DFT results

| formula | space group | system | theory | result | experimental value |
|---|---|---|---|---|---|
| Sr2SF2 | I4/mmm | (103) surface | r2SCAN+rVV10 | depth of the conduction band minimum below the vacuum level in semilocal DFT 0.21 eV; depth of the valence band maximum below the vacuum level in semilocal DFT 4.25 eV | - |
| InCl (indium(I) chloride) | Cmcm | (111) slab | r2SCAN+rVV10 | surface energy 0.2 J/m2 | - |
| BaIrGe3(100) slab | I4mm | - | learned potential, on a structure that it relaxed and DFT didn't | adsorption energy of CO predicted by a machine-learned interatomic potential on its own optimized structure, with no DFT optimization -1.78 eV | - |
| AgIO4 | I41/a | - | DFT-r2SCAN | formation energy from the elements -0.2 eV/atom | - |
| tetragonal β-bismuth(III) oxide(101) slab | - | - | DFT-r2SCAN | ionisation energy 5.0 eV | - |
| LiYAu4 | F-43m | - | DFT (LDA) | bulk modulus B_0 132 GPa | - |
| TlAuS2 | P4212 | temperature: 300 | Boltzmann equation in PET-MAD, on a structure that the potential relaxed and DFT didn't | κ_C/(κ_P + κ_C) at 300 K (phonon BTE, ML potential) 3.20 %; four-phonon scattering rate normalized to the total rate for heat-carrying phonons at 300 K (BTE with MLP force constants) 27.5 %; MLIP-BTE mean free path Λ_50 at 50% thermal conductivity accumulation at 300 K 10.0 nm; κ_L along a at 300 K (MLIP, BTE) 0.35 W m-1 K-1; lattice thermal conductivity along the b axis at 300 K from the Boltzmann transport equation with a machine-learning potential 0.35 W m-1 K-1; lattice thermal conductivity κ_L in the c direction at 300 K from the phonon BTE with a machine learning interatomic potential 6.09 W m-1 K-1 | - |
| Ta5CN4(20-21) slab | P-6m2 | - | DFT-r2SCAN | surface energy 3.0 J/m2 | - |
| KSn2Sb2 | R-3m | - | r2SCAN+rVV10 | mass density 5.20 g/cm3; formation energy ΔE_cp relative to the most competing phases 24 meV per atom; density of states at the Fermi level 0.47 per eV per atom | - |
| Mg3Se2S(13-3) slab | Cc | - | r2SCAN+rVV10 | surface energy 0.7 J/m2 | - |
| Zn3AsTe2 | Cmc21 | - | DFT-r2SCAN | magnetic moment 0.0 μ_B/atom | - |
| ScTa3C3 | Cmcm | - | DFT-PBEsol | bulk modulus B_0 245 GPa | - |
| Tl4PbTe3 | I4/mcm | - | r2SCAN+rVV10 | formation energy from the elements -0.4 eV/atom | - |
| Lu6Nb3C8 | P-31m | - | DFT-r2SCAN | largest local moment 0.04 Bohr magnetons; μ_0M 0.04 T; magnitude of the spin polarization at the Fermi level 12 % | - |
| Co2GaGe(011) slab | Pmn21 | - | RPBE | H adsorption energy (RPBE) -0.43 eV | - |
| CaYNi4Si4 | P4/mmm | - | DFT-r2SCAN | formation energy from the elements -0.8 eV/atom | - |
| Ag3Al5S9 | P1 | - | r2SCAN+rVV10 | bulk modulus B_0 54 GPa | - |
| Cu2SiS3 | Cmc21 | - | DFT-HSE06 | computed energy gap 2.4 eV | Cu2SiS3 (phase not stated): band gap 2.56 eV |
| CsCu7Sn8 | P-3m1 | - | DFT (LDA) | mass density 7.70 g/cm3; formation energy ΔE_cp relative to the most competing phases 43 meV per atom; density of states at the Fermi level 0.35 per eV per atom | - |
| NaCrTiO4 | Pnma | (001) surface | DFT-r2SCAN | surface energy 0.8 J/m2 | - |
| Ba4Ta2S9 | Imm2 | - | DFT-r2SCAN | magnetic moment 0.0 μ_B/atom | - |
| MgCu4Sn-type YMgNi4(100) slab | - | - | RPBE | H adsorption energy (RPBE) -0.80 eV; N adsorption energy (RPBE) -0.38 eV; hydrogen adsorption energy minus nitrogen adsorption energy calculated with the RPBE functional -0.41 eV | - |
| ScZrNb18V18C38 | R-3 | - | DFT-r2SCAN | average volume per atom 10 A^3/atom | - |
| beta-MgMoO4 | C2/m | element: O, temperature: 1200, vacancies: 2 | PET-MAD corrected by r2SCAN+U, by classical dynamics | log10 of the O tracer diffusion coefficient (or its upper bound) at 1200 K with 2% O vacancies, from MD with a DFT-corrected potential -7.83 cm²/s; base-10 logarithm of the partial ionic conductivity of oxygen at 1200 K with 2% of O sites unoccupied (value or upper bound) -2.56 log₁₀ of S/cm; E_a for O diffusion (2% O-site vacancies, DFT-corrected MLIP-MD) 0.78 eV | - |
| KZr4N5 | R-3m | (0001) surface | r2SCAN+rVV10 | electron work function 2.6 eV | - |
| ScTl2B | R-3m | non-spin-polarized | DFT-r2SCAN | mass density 9.45 g/cm3; E_coh per atom 3.94 eV/atom; density of states at the Fermi level 0.517 per eV per atom | - |
| LiMgHf2B5 | R-3m | - | DFT-r2SCAN | elongation of the Wulff shape 1; equilibrium morphology flatness 7.1; Wulff area ratio A_{hkl}/A_total for the dominant form 78 %; weighted surface energy of the Wulff shape 0.83 J/m2; 5 nm particle formation energy -0.620 eV/atom; equilibrium crystal shape (ECS) sphericity Ψ 0.53 | - |
| Cr3C6Te4 | P-3m1 | - | DFT-r2SCAN | bulk modulus B_0 50 GPa | - |
| MgZrN2 | P3m1 | - | DFT-r2SCAN | mass density 4.69 g/cm3; formation energy ΔE_cp relative to the most competing phases 96 meV per atom; E_coh per atom 5.76 eV/atom | - |
| Ag6(SO4)(SeO4)F2 | F-43m | - | r2SCAN+rVV10 | mass density 6.07 g/cm3; formation energy ΔE_cp relative to the most competing phases 40 meV per atom; E_coh per atom 3.57 eV/atom | - |
| CsScO2 | P63/mmc | - | the study of doping limits (r2SCAN, against HSE06's band edges) | p-type Fermi-level pinning energy above the valence-band maximum 0.59 eV; n-type dopability limit below the conduction-band minimum (CBM) 1.85 eV | - |
| RbW2O6F(001) slab | C2 | - | r2SCAN+rVV10 | surface energy 0.2 J/m2 | - |